Simulation summary

HSE predicts that a substitutional P impurity at the O site (P_O) in MgZnO2 (space group Pmc2_1, No. 26) (ordered alloy, lattice site 2a, coordination shell Mg ×2, Zn ×2 at avg. 1.98 Å) has a minimum P–O interatomic distance in charge state +1 of 1.79 Å, a displacement of P from the lattice site in charge state +1 of 0.54 Å, a minimum P–Zn interatomic distance in charge state 0 of 2.24 Å, a displacement of P from the lattice site in charge state 0 of 0.10 Å, a minimum P–Zn interatomic distance in charge state -1 of 2.21 Å and a displacement of P from the lattice site in charge state -1 of 0.04 Å.